Crystal; Space group; System; Theory; Remark; Result; experiment
Hf3S2Se2Te2; No. 156; -; vdW-DF; -; DOS within ~0.2 eV of EF 0.159 states/eV per atom; -
SbIr7; No. 225; -; DFT-PBEsol; -; atomic volume 14.7 Å³ per atom; -
Pd7LuCa2P3; No. 119; -; DFT-PBEsol; -; "crystal density 8.213 g/cm^3; avg. NN distance rNN 2.527 Å; unit-cell parameter a 4.070 Å; cell length c 26.68 Å; Pd-site bond distance averaged over the first neighbor shell 2.595 Å"; -
ZnZrMg; No. 129; -; BEEF-vdW; doubtful; "shear modulus (VRH average) 37.37 GPa; Poisson's ratio (Hill) 0.261; longitudinal acoustic velocity (polycrystalline average) 4.804 km s⁻¹; polycrystalline transverse sound velocity 2.731 km s⁻¹; θD from elastic constants 333.1 K"; -
SiSe2; No. 72; -; HSE06+D3; -; calculated Eg 2.94 eV; SiSe2 (phase not stated): band gap = 2.4 eV
In2AlBP4; Amm2; -; mTASK; -; 50th-percentile optical transition energy 5.554 eV; -
Zn2Au2Ba3P4; No. 164; (0001) biaxial strain, ε∥ = -3%, ε⊥ = 0; optB88-vdW; -; calculated Eg 0.00 eV; -
FeV3CP2; No. 189; -; DFT-PBE; -; net magnetic moment μ 0.00 μB per atom; -
Sn2CrTi5O; No. 8; -; DFT-HSE06; -; calculated Eg 0.00 eV; -
calcium titanate-type Al2MgO4; -; -; DFT-r2SCAN; -; formation enthalpy -3.22 eV atom⁻¹; Al2MgO4 (Fd-3m): formation enthalpy = -3.3995 eV/atom (298 K)
1T-TaTe2; No. 164; -; r2SCAN+rVV10; -; "DOS within ~0.2 eV of EF 0.583 states/eV per atom; average Fermi velocity 5.117 10⁵ m/s"; -
Ga3AgBa; No. 107; -; DFT-PBEsol; -; DOS within ~0.2 eV of EF 0.417 states/eV per atom; -
PtFeMnTi; No. 47; -2.4% uniaxial deformation along [001]; r2SCAN+SOC; doubtful; "DOS within ~0.2 eV of EF 0.560 states/eV per atom; maximum site-projected spin moment 3.388 Bohr magnetons; largest absolute orbital contribution to an atom's magnetic moment 0.058 Bohr magnetons"; -
InAlO3; Pm-3m; -; LAK; -; formation enthalpy -2.19 eV atom⁻¹; -
LaBa2SbO6; No. 148; (0001) biaxial strain, ε∥ = -1.5%, ε⊥ = 0; PET-OMat-S (machine-learned potential); -; "strain energy 6.638 meV/atom; ⟨σ∥⟩ (tension positive) -4.453 GPa"; -
BiCoO3; No. 221; -; DFT-PBEsol; -; "DOS within ~0.2 eV of EF 0.781 states/eV per atom; spin polarization ratio near the Fermi energy -79.36 %; maximum site-projected spin moment 1.325 Bohr magnetons"; BiCoO3 (tetragonal, P4mm): ordered moment = 2.93 μB (for Co, 300 K)